Computed values

| Crystal | Space group | Case | Functional | Remark | Surface energy [J/m2] |
|---|---|---|---|---|---|
| AgIn5 | Cmmm | (010) slab, d_slab = 13.1 Å | HSE06 hybrid DFT | doubtful: it includes the strain energy of another functional's geometry | 0.36 |